DFT results

| compound | space group | case | method | remark | net magnetic moment of the simulation cell (spin only) [μ_B] | maximum site-projected spin moment [μ_B] |
|---|---|---|---|---|---|---|
| MoW3Se3Te5 | P3m1 | point defect Nb_{W} (next to 6 Se), substitution level 1/9 | SOGGA11 | doubtful | 0.081 | 0.017 |